| Compound | Space group | System | Functional | S at carrier concentration 1e+18 cm⁻³ and T = 900 K [uV/K] | S at carrier concentration 1e+19 cm⁻³ and T = 900 K [uV/K] | S at carrier concentration 1e+20 cm⁻³ and T = 900 K [uV/K] | S at carrier concentration 1e+21 cm⁻³ and T = 900 K [uV/K] |
|---|---|---|---|---|---|---|---|
| BaGa4O7 | C2/c, No. 15 | free holes | r2SCAN + spin-orbit coupling | 732 | 534 | 334 | 124 |